Pb2HfTiO6 (No. 99), +2% (001) biaxial strain by DFT (PBE) => calculated electronic band gap 2.43 eV
YAg4In (No. 216) by DFT-LDA => calculated electronic band gap 0.00 eV